Computed values

| Compound | Space group | System | Method | Remark | Substitution energy [eV] |
|---|---|---|---|---|---|
| Sn₂Ge₉Si | P3m1, trigonal | In on the Ge site (In_Ge) (site 7 of 9), 1-in-36 replacement | OFR2 | doubtful: it includes the strain energy of another functional's geometry | 0.44 |
| pyrochlore La₂Sn₂O₇ | - | Lu on the La site (Lu_La), 1-in-8 replacement | PET-MAD-S 1.6 (machine-learned potential) | - | 0.19 |